First-principles data

HSE06 predicts that an interstitial Mo atom (Moᵢ) in monoclinic HfO₂ (#14) (total magnetic moment 1 μB for q = -3 and 0 μB for q = -4) (remark: one charge is never the lowest (negative U); the host also self-traps holes; such energies were too low in their lab check) has a vertical optical emission energy, defect to valence band, charge -4 before capture of 4.62 eV.
DD-r2SCAN gives a vacancy of O in HfSiO4 (I41/amd) (net spin 0 μB at charge -2 and 1 μB at charge -3) (remark: the spin is unsure; a lower electronic state was found; such values missed their lab check) a vertical PL energy, conduction band electron captured by the defect at q = -2 of 0.18 eV, an optical ionization energy (vertical) for electron detrapping from charge -3 of 2.04 eV, a vertical optical emission energy, defect to valence band, charge -3 before capture of 6.54 eV and an E_abs for hole photoemission to the valence band from q = -2 (vertical) of 8.41 eV.